Computed values

Formula	Symmetry	Case	Theory	Remark	Work function [eV]
Ta2Rh2In	I4/mmm	(101)-oriented surface, 9.3 Å thick film	TM	-	4.21
WRh2Cu	-	(100) slab, t_film ≈ 8 Å, surface ∥ parent {110}_tet, Ni replacing the outermost Cu	r2SCAN meta-GGA	-	4.86
La5Ga2	Ibam	(110)-oriented surface, 14.0 Å thick film	r²SCAN+SOC	-	2.90
LuSn2	Cmcm	(001)-oriented surface, 4.3 Å thick film	DFT (PBEsol)	-	3.80
Hf3Rh2PdAl3	P-62m	(10-10)-oriented surface, 18.5 Å thick film	r²SCAN+SOC	-	4.10
Ag2Cu	P4/nmm	(110)-oriented surface, 8.0 Å thick film	DFT (PBEsol)	-	4.55
SrNi3Ge2	P63/mmc	(10-10)-oriented surface, 10.4 Å thick film	r2SCAN meta-GGA	-	4.25
BaCaNi	P21/m	(010)-oriented surface, 4.2 Å thick film	N12	-	2.25
ZrNbMn2	P4/mmm	(110) surface, 8.7 Å film	optPBE-vdW	-	4.40
Co3Pt3Ni	R3m	(11-20) surface, 5.3 Å film	DFT (PBEsol)	-	4.97
ScTiGe4	Amm2	(010)-oriented surface, 3.7 Å thick film	r2SCAN meta-GGA	-	4.58
WMoAl2	P4mm	(110)-oriented surface, 6.8 Å thick film	DFT-LDA	-	4.82
Heusler YAu2In	Fm-3m	(110)-oriented surface, 7.3 Å thick film	HSE06 hybrid DFT	-	3.87
RhPt2B	Pmmn	(100) surface, 5.6 Å film	DFT (PBEsol)	doubtful: the cells may differ in a second way, such as a distortion that only some of them made, so their differences needn't come from the stated change	5.29
Ca3PdGa3Ge2	P-62m	(10-10)-oriented surface, 6.0 Å thick film	r²SCAN+SOC	-	3.38
TaPt	Pmma	(001) surface, 14.9 Å film	MVS	-	3.89
Y4Al2O	I4/mmm	(100)-oriented surface, 11.4 Å thick film	HSE06 hybrid DFT	-	3.04
Ti2N	P-31m	(10-11)-oriented surface, 9.7 Å thick film	r2SCAN meta-GGA	-	2.97
LiPrGe	P-62m	(10-10)-oriented surface, 6.2 Å thick film	DFT (PBEsol)	doubtful: the cell may not be fully relaxed	2.61
NiPt	I41/amd	(001) surface, 9.5 Å film	DFT (PBEsol)	-	5.48
Sr3Zn2Sn4	C2/m	(110) surface, 8.7 Å film	BEEF-vdW	-	3.37
Mo2RhNi	Pmmm	(110)-oriented surface, 6.6 Å thick film	HSE06 hybrid DFT	-	4.96
Hf3Cu	P4/mmm	(110)-oriented surface, 6.6 Å thick film	rVV10	-	4.12
Ti2ZnN	Cmcm	(001)-oriented surface, 8.3 Å thick film	MS-B86bl	-	3.66